{"compound": "adsorbed SiH2CH3 on the Ni-terminated δ-phase Ni2Si(100) slab (lattice parameters b < a < c) with a preadsorbed PF3 coverage of 2.9 nm⁻²", "system": "A = 1.05 nm²", "method": "rev-vdW-DF2", "remark": "this method missed its lab check on clean surfaces; the layer rearranges into a higher form than its reference, and a lower one may exist", "energy of formation from CH4(g), SiH4(g) and H2(g) [eV]": -1.52, "change in adsorbate binding energy from the clean surface (positive = weakened, negative = strengthened) [eV]": 0.22}
{"compound": "amorphous oxide of Ga and Zn in the atomic ratio 5:1", "system": "O atom (bonded to 1 Ga and 2 Zn; 2.47 Å from the defect) at interstitial H (charge -1; as H on metal; nearest metals Ga at 1.6 Å, Zn at 2.0 Å, Ga at 3.1 Å, Zn at 3.1 Å and Zn at 3.2 Å)", "method": "HSE06 on r2SCAN geometries", "remark": "such values missed their lab check; a learned potential made the glass; usually not the lowest form at this charge; includes a lasting rearrangement of the glass", "¹⁷O NMR quadrupolar coupling parameter C_Q [MHz]": 5.54}
{"compound": "amorphous In-Ga-Zn-O (In:Ga:Zn = 10:1:1)", "system": "O atom (bonded to 3 In and 1 Ga; 3.01 Å from the defect) at interstitial H (charge -1; as a hydroxyl; nearest metals Ga at 2.4 Å, In at 2.6 Å, In at 2.7 Å, In at 2.7 Å and In at 3.2 Å)", "method": "LAK on r2SCAN geometries", "remark": "such values missed their lab check; a learned potential made the glass; metals trap two of the electrons, and in HSE06 such forms are almost never as stable as charge +1; includes a lasting rearrangement of the glass", "¹⁷O NMR quadrupolar coupling parameter C_Q [MHz]": -3.78}
{"compound": "GaN(0001) with F at three quarters of a monolayer relative to the top Ga layer", "system": "ligand transfer F* + SiHCl(CH3)2 → Cl* + SiHF(CH3)2, which hands Cl to a top Ga atom (originally bonded to 3 N and 3 F), cell area 1.40 nm²", "method": "HSE06-D3(BJ)//r2SCAN+rVV10", "remark": "not checked against measurements; other bonds change too; the polar slab has an unscreened field", "reaction energy from the strongest-bound state located to the separated products [eV]": 1.57}
{"compound": "amorphous oxide of In and Ga in the atomic ratio 1:1", "system": "In atom (bonded to 6 O; to 7 O without the defect; 2.62 Å from the defect) at interstitial H (charge -1; as a hydroxyl; nearest metals Ga at 2.3 Å, Ga at 2.6 Å, In at 2.6 Å, Ga at 2.6 Å and In at 2.7 Å)", "method": "DFT-r2SCAN", "remark": "not checked against measurements; a learned potential made the glass; metals trap two of the electrons, and in HSE06 such forms are almost never as stable as charge +1; includes a lasting rearrangement of the glass; without the cell's charged background, about 0.2 eV higher per unit of positive charge; with the core hole its sign may differ", "In 1s XPS binding energy shift (initial-state approximation) referenced to the mean of all In sites in the defect-free film [eV]": 0.27, "initial-state contribution to the In 1s binding energy shift, referenced to the same atom with no defect present [eV]": 0.48}
{"compound": "N on O's site with added H near the interface of amorphous Al2O3 on amorphous In3GaZn2O8", "system": "2.4 Å into the amorphous In3GaZn2O8 from interface 1", "method": "DFT-HSE06", "remark": "one site in one model", "total spin magnetization in charge state +3 [μB]": 1, "maximum Hirshfeld spin moment on a single atom (N), charge state +3 [μB]": 0.60}
{"compound": "CH3O* → HCHO* + H* on the Al-terminated D0₂₃ ZrAl3(110) surface", "method": "harmonic transition-state theory on optB88-vdW//rev-vdW-DF2", "remark": "the same calculation in rev-vdW-DF2 missed its lab check on barriers", "decadic logarithm of the forward rate coefficient in s⁻¹ at 200 °C": -7.1, "decadic logarithm of the forward rate coefficient in s⁻¹ at 300 °C": -3.7, "decadic logarithm of the forward rate coefficient in s⁻¹ at 400 °C": -1.2, "log10 of the reverse rate constant in s⁻¹ at 300 °C, per site at unit coverages": 2.4}
{"compound": "HfSi2", "space_group": "Cmcm, No. 63", "system": "freestanding [001]-oriented nanowire, 0.41 nm in diameter,, 3-atom HfSi2 repeat unit, axial transport at 300 K", "method": "DFT-r2SCAN", "remark": "not checked against measurements; magnetic here, unlike the bulk, perhaps spuriously; functionals differ widely on its moments; another spin state competes; very sensitive to the Fermi level", "ballistic-limit conductance (chemical potential shift Δμ = -0.2 eV) [G₀]": 1.32, "ballistic-limit conductance (chemical potential shift Δμ = -0.1 eV) [G₀]": 1.26, "ballistic-limit conductance (chemical potential shift Δμ = +0.1 eV) [G₀]": 0.570, "ballistic-limit conductance (chemical potential shift Δμ = +0.2 eV) [G₀]": 0.505}
{"compound": "amorphous oxide of Ga and Zn in the atomic ratio 1:2", "system": "random O atom, non-defective", "method": "r2SCAN with a full core hole", "remark": "such values missed their lab check; a learned potential made the glass", "site-averaged oxygen K-edge X-ray absorption onset for the 11 atoms bound to 1 gallium and 2 zinc (taken at 0.25 Mb after 1 eV broadening and calibration to the experimental peak of ZnO) [eV]": 532.22, "site-averaged oxygen K-edge X-ray absorption onset for the 18 atoms bound to 1 gallium and 3 zinc (taken at 0.25 Mb after 1 eV broadening and calibration to the experimental peak of ZnO) [eV]": 532.52, "mean O K-edge NEXAFS onset of the 6 sites having 4 Zn as bonded neighbours (threshold of 0.25 Mb, spectra broadened by 1 eV and calibrated to the experimental peak of ZnO) [eV]": 532.15, "56-site mean of the normalised first moment M1/M0 of the O K-edge XAS (528–548 eV integration window, 1 eV broadening, calibrated against the measured ZnO peak) [eV]": 538.67, "lowest of 56 site-resolved oxygen K-edge absorption centroids (taken from 528 to 548 eV, spectra broadened by 1 eV and calibrated to the experimental ZnO peak) [eV]": 538.27, "max E_centroid across 56 sites for O K-edge XAS (528–548 eV, 1 eV broadening, calibrated on the measured ZnO peak) [eV]": 539.09}
{"compound": "TiTaN2", "space_group": "I41/amd", "system": "F migration by the interstitial mechanism, in the fastest direction, nearly isotropic, under 1 bar of F2, as if the solution stayed dilute and no compound formed", "method": "RPBE + harmonic transition-state theory on rescaled r2SCAN geometries and vibrations", "remark": "not checked against measurements; the real crystal is probably full of vacancies, unlike this ideal one", "log₁₀ of the permeability Φ (atoms m⁻¹ s⁻¹) at 100 °C": -19.6, "log₁₀ of the permeability Φ (atoms m⁻¹ s⁻¹) at 400 °C": -2.7, "log₁₀ of the permeability Φ (atoms m⁻¹ s⁻¹) at 800 °C": 5.1}
{"compound": "SiGe (F-43m) with Be on 1.56% of the Si sites (3.7×10²⁰ cm⁻³)", "system": "ordered alloy, periodic array of neutral dopants, at the undoped r2SCAN lattice, no spin-orbit coupling", "method": "LAK on r2SCAN geometries", "remark": "not checked against measurements", "dopant scattering strength for holes 0.26 eV from the band edge at scattering vector 0.49 Å⁻¹, as rms matrix element times cell volume [eV Å³]": 73}
{"compound": "monolayer of WS2", "system": "one impact of a neutral 35 eV Ar atom, incident along the normal, aimed at a point 0.1 Å from the highest atom, which is S, on a line that passes 0.10 Å from S at the top and 1.73 Å from W 1.6 Å below the top, slab at 0 K, at the moment of the greatest force on the projectile", "method": "RPBE on r2SCAN geometries", "remark": "not checked against measurements; one trajectory, not a mean", "potential energy relative to the slab at rest and the projectile at infinity [eV]": 17.59}